{"formula": "TaMoN", "sg": "P4/nmm", "case": "-1.5% biaxial strain in the (110) plane", "xc": "PBE", "density of states within about 0.2 eV of the Fermi energy [states/eV per atom]": 0.246, "E_strain [meV per atom]": 11.87, "average of the two in-plane principal stresses (tension taken as positive) [GPa]": -10.70}
{"formula": "WReSe4", "sg": "P-6m2", "xc": "r²SCAN+rVV10", "density of states within about 0.2 eV of the Fermi energy [states/eV per atom]": 0.367, "spin polarisation in the vicinity of the Fermi level [%]": 74.11, "max. atomic spin moment m_s [μB]": 0.884}
{"formula": "Fe3Pt2Pd3", "sg": "P-4m2", "xc": "PBE", "density of states within about 0.2 eV of the Fermi energy [states/eV per atom]": 0.886, "spin polarisation in the vicinity of the Fermi level [%]": -57.41, "max. atomic spin moment m_s [μB]": 3.076}
{"formula": "alpha-Ti", "case": "+0.8% biaxial strain in the (0001) plane", "xc": "LDA", "density of states within about 0.2 eV of the Fermi energy [states/eV per atom]": 1.060, "E_strain [meV per atom]": 1.338, "average of the two in-plane principal stresses (tension taken as positive) [GPa]": 1.718}
{"formula": "HfNbCN", "sg": "R3m", "xc": "r²SCAN", "density of states within about 0.2 eV of the Fermi energy [states/eV per atom]": 0.316, "Fermi-surface average of v_F [10⁵ m/s]": 6.939}
{"formula": "PbSn", "sg": "F4̄3m", "xc": "PBEsol", "density of states within about 0.2 eV of the Fermi energy [states/eV per atom]": 0.188, "Fermi-surface average of v_F [10⁵ m/s]": 8.030}
{"formula": "InGaPSb", "sg": "P3m1", "xc": "PBE", "density of states within about 0.2 eV of the Fermi energy [states/eV per atom]": 0.160, "Fermi-surface average of v_F [10⁵ m/s]": 3.436}
{"formula": "L10 NiZn", "sg": "P4/mmm", "case": "+0.5% uniaxial strain along [110]", "xc": "r²SCAN", "density of states within about 0.2 eV of the Fermi energy [states/eV per atom]": 0.289}
{"formula": "ZrSi₃C₂Ge₂", "sg": "P3m1", "xc": "PBE", "density of states within about 0.2 eV of the Fermi energy [states/eV per atom]": 0.336}
{"formula": "W₄Mo₃", "sg": "Fmm2", "case": "+2% uniaxial strain along [010], other dimensions held", "xc": "rSCAN", "density of states within about 0.2 eV of the Fermi energy [states/eV per atom]": 0.475, "E_strain [meV per atom]": 9.536, "uniaxial stress σ (positive in tension) [GPa]": 9.676}
{"formula": "PtSTe", "sg": "P6̄m2", "xc": "r²SCAN", "density of states within about 0.2 eV of the Fermi energy [states/eV per atom]": 0.532}
{"formula": "TaNbTe₄", "sg": "P6̄m2", "xc": "r²SCAN", "density of states within about 0.2 eV of the Fermi energy [states/eV per atom]": 0.926}
{"formula": "CuAl₂", "sg": "I4/mmm", "xc": "LDA", "density of states within about 0.2 eV of the Fermi energy [states/eV per atom]": 0.361, "Fermi-surface average of v_F [10⁵ m/s]": 11.56}
{"formula": "perovskite-type Mn₄C", "case": "-3% biaxial strain in the (111) plane", "xc": "TPSS", "remark": "doubtful", "density of states within about 0.2 eV of the Fermi energy [states/eV per atom]": 0.733, "spin polarisation in the vicinity of the Fermi level [%]": 40.38, "max. atomic spin moment m_s [μB]": 3.365}
{"formula": "zinc-blende FeN", "sg": "F4̄3m", "case": "+0.5% biaxial strain in the (001) plane", "xc": "LDA", "density of states within about 0.2 eV of the Fermi energy [states/eV per atom]": 0.636, "Fermi-surface average of v_F [10⁵ m/s]": 3.752, "E_strain [meV per atom]": 0.306, "average of the two in-plane principal stresses (tension taken as positive) [GPa]": 1.172}
{"formula": "TaWS4", "sg": "P-6m2", "case": "+2% biaxial strain in the (0001) plane, other dimensions held", "xc": "PBE+D3(BJ)", "density of states within about 0.2 eV of the Fermi energy [states/eV per atom]": 0.398, "E_strain [meV per atom]": 11.96, "average of the two in-plane principal stresses (tension taken as positive) [GPa]": 5.282}